When monoclinic PuY2K3O6 in C2/m is calculated with DFT (r2SCAN), the calculated band gap is 1.16 eV.